Simulation summary

Cl substituting for Si at the coincidence interface of B20 CoSi(001) with TiN(001), solute coverage 1 atom per 0.77 nm², 4:9 coincidence cell, 0° rotation, TiN strained -2.4% and -2.4%
functional: GGA-PBEsol
remark: not checked against measurements; an idealized interface, with no sites tried inside the TiN; the interface was relaxed in a higher electronic state
segregation energy at the most stable site, relative to a substitutional site in bulk CoSi (negative = favorable segregation): -2.76 eV

Cl_Si at the CSL interface between B20-type CoSi(001) and Ru(0001), one impurity atom per 0.96 nm², near-coincidence match of 5:15 surface cells, in-plane rotation 11.6°, misfit accommodated by straining the ruthenium 2.5% and -1.4%
functional: r²SCAN
remark: not checked against measurements; an idealized interface, with no sites tried inside the Ru; r2SCAN probably overstates its magnetism; may not be fully relaxed; the host has moments that may be an artifact; the interface was relaxed in a higher electronic state
segregation energy at the most stable site, relative to a substitutional site in bulk CoSi (negative = favorable segregation): -1.71 eV

substitutional P_Co at the coincidence boundary between B20 CoSi (001) and TaN (0001) in the WC structure with Ta termination, solute coverage 1 atom per 1.54 nm², 8:21 coincidence cell, 0° rotation, TaN strained -0.5% and -1.5%
functional: GGA-PBEsol
remark: not checked against measurements; an idealized interface, with no sites tried inside the TaN; a lower, rearranged form isn't counted; the interface was relaxed in a higher electronic state; the solute relaxes over 1 Å off that site
segregation energy at the most stable site, relative to a substitutional site in bulk CoSi (negative = favorable segregation): -2.84 eV